Calculated properties

ZrNbAl (P63/mmc) by WC => heat of formation -0.30 eV/atom